Formula, Case, Method, Imaginary frequency magnitude [cm⁻¹], Σq_Hirshfeld (atoms of reactant 1) [e]
gas-phase protonolysis TS for RhCl₃ + HCOOH → Rh(HCOO)Cl₂ + HCl, singlet path, ωB97X-D3(BJ), 163, 0.05